compound	space group	system	functional	remark	energy to raise an electron from the highest filled state to the vacuum level at the face with Si [eV]
AlN	P63mc	(10-10) cleavage through a layer of substitutional Si on Al sites, wurtzite phase, Si areal density 1.62 nm⁻² (1 per 4 in-plane primitive cells), neutral supercell, cleavage plane between atomic layers separated by 1.79 Å, mixed Al/N termination on each side, Si on the relaxed cleavage surface	r²SCAN	may depend on the slab's thickness; may be a surface state	3.82